Ta5WNb2C6 (space group Pm, monoclinic) was studied in PET-OMat-S (machine-learned potential), where its G_Hill equals 106.1 GPa, its Young's modulus E in the Hill approximation equals 281.1 GPa, its highest zone-center phonon frequency of the computed cell equals 683.6 cm^-1, its alloy formation enthalpy from the R3m parent compounds Ta3NbC3 and W3NbC3 equals 21.93 meV/atom, its Hill-averaged Poisson ratio equals 0.325 and its longitudinal acoustic velocity (polycrystalline average) equals 5.628 km/s. Within PET-OMat-S+D3(BJ) (machine-learned potential), MgZn2Si3N6 (space group Cm, monoclinic) is found to have a G_Hill of 89.64 GPa, a Young's modulus E in the Hill approximation of 228.1 GPa, a highest zone-center phonon frequency of the computed cell of 1018 cm^-1 and an alloy formation enthalpy from the R3m parent compounds ZnSiN2 and MgSiN2 of -9.585 meV/atom. Within PBE+D3(BJ), Sn2ZnO3 (space group P2_1/m, monoclinic) is found to have a G_Hill of 18.34 GPa, a Young's modulus E in the Hill approximation of 46.05 GPa and a Hill-averaged Poisson ratio of 0.256. Within GFN1-xTB (tight binding), ordered Ge0.9Sn0.05Si0.05 (space group Cm, monoclinic) is found to have a G_Hill of 31.49 GPa, a Young's modulus E in the Hill approximation of 82.03 GPa, a highest zone-center phonon frequency of the computed cell of 327.5 cm^-1, an alloy formation enthalpy from the R3m parent compounds Ge9Si and Ge9Sn of -6.291 meV/atom, a Hill-averaged Poisson ratio of 0.302 and an empirically estimated Vickers hardness of 4.756 GPa.